Calculated properties

[HSE06] Al vacancy near the interface of pseudomorphic Al0.5Ga0.5N on GaN(0001), Al0.5Ga0.5N side, 1.6 Å from interface 1, adjacent GaN (0001) with Ga polarity, 4 N bonded site (remark: one site in one model; a broken-symmetry spin state): net spin polarization N↑ − N↓ in charge state +1 = 0.00 Bohr magnetons, shortest distance between N atoms on opposite sides of the vacancy, charge state +1 = 3.52 Å, highest Hirshfeld atomic spin density, on N, q = +1 = 0.76 Bohr magnetons
[r²SCAN] bare amorphous InGaZnO4, one impact of a neutral 5 eV Cl atom, incident along the normal, aimed at a point 0.1 Å from the highest In atom, on a line that passes 1.69 Å from O at the top and 0.10 Å from In 1.2 Å below the top, slab at 0 K, at the moment of the greatest force on the projectile (remark: not checked against measurements; one trajectory, not a mean; a learned potential made the glass): E_pot relative to the resting slab plus the isolated projectile = 3.34 eV
[r²SCAN] TiTaN2 in I41/amd, Pd diffusing interstitially, alloy with an ordered atomic arrangement (remark: not checked against measurements): energy barrier for migration parallel to [010] = 0.86 eV, migration barrier in all three dimensions = 0.93 eV, formation energy of the highest transition state for Pd migration, referenced to bulk Pd = 9.41 eV
[LDA on r²SCAN+rVV10 geometries] a shorted capacitor of polar (Pca21) Hf0.5Zr0.5O2 (001) on Ti-ended TiN(111) and under W(110), 8 cation planes thick, ordered alloy, rock-salt TiN and bcc W strained to fit the film, abrupt single-domain model, polarization counted from cubic fluorite, polarized toward the top interface (remark: not checked against measurements): out-of-plane E-field in the film (negative if depolarizing) = 4.9 MV/cm